Computed values

HISS gives orthorhombic PbSnS2 (lead tin sulfide) in #38 (-1% (001) biaxial strain) an effective mass of electrons of 0.20 m_0. r2SCAN+D3(BJ) gives Hf2Ti2SnS10 in C2/m (remark: doubtful) an effective mass of electrons of 0.75 m_0. LDA gives trigonal PbB2O3F2 in #157 an effective mass of electrons of 0.98 m_0. vdW-DF3-opt2 gives tetragonal VSc2PO8 in #119 an effective mass of electrons of 1.55 m_0. GGA-PBEsol gives rhombohedral SrBi2PbO6 (strontium bismuth lead oxide) in #146 (remark: doubtful) an effective mass of electrons of 3.27 m_0. r2SCAN+D3(BJ) predicts that tetragonal CO2 in #136 (under 4 GPa pressure) (remark: doubtful: two programs disagree under rVV10) has an effective mass of electrons of 0.83 m_0. r2SCAN+rVV10 predicts that tetragonal ordered Cs1.5Rb0.5O in #115 has an effective mass of electrons of 0.37 m_0. rMS-RPBEl predicts that monoclinic Al4InBAs6 in #8 has an effective mass of electrons of 0.15 m_0. rVV10 predicts that orthorhombic C6H6O7 in #19 (under 2 GPa pressure) (remark: doubtful) has an effective mass of electrons of 5.19 m_0. AM05 predicts that Ga2Al2Te5Se in P1 has an effective mass of electrons of 0.23 m_0. r²SCAN predicts that orthorhombic YTaO4 (yttrium tantalum oxide) in #36 (remark: doubtful) has an effective mass of electrons of 1.59 m_0. r²SCAN gives tetragonal MnNa2SiSe4 in #81 (remark: doubtful) an effective mass of electrons of 2.82 m_0.